DFT results

r²SCAN+rVV10 predicts that Hf₀.₅Zr₀.₅O₂ in the polar orthorhombic Pca2_1 structure doped with Si at 3.12% of cation sites and containing uncompensated O vacancies at 3.12% of O sites (stress-free, one quasi-random Zr16Hf15SiO62 cell, uniform polarization reversal with the polar and spacer layers swapping roles) (remark: not checked against measurements) has an energy of the reversed state relative to the start, with the dopants left in place of 20.7 meV per formula unit and a spontaneous polarization (half the charge switched along c) of 52.4 μC/cm².
LDA gives polar orthorhombic (Pca21) Hf0.5Zr0.5O2 with La on 6.25% of the cation sites and Ta on 6.25% of the cation sites ((001) film at +2% biaxial strain, one quasi-random Hf14Zr14La2Ta2O64 cell, uniform polarization reversal through the tetragonal structure) (remark: not checked against measurements) an energy of the reversed state relative to the start, with the dopants left in place of -6.7 meV per formula unit and a spontaneous polarization (half the charge switched along c) of 47.4 μC/cm².
r²SCAN predicts that polar orthorhombic (Pca21) HfO2 with Sr on 3.12% of the cation sites and W on 3.12% of the cation sites (stress-free, one quasi-random Hf30SrWO64 cell, uniform polarization reversal through the tetragonal structure) (remark: not checked against measurements; the tetragonal structure is distorted) has an energy of the reversed state relative to the start, with the dopants left in place of -6.4 meV per formula unit and a spontaneous polarization (half the charge switched along c) of 50.5 μC/cm².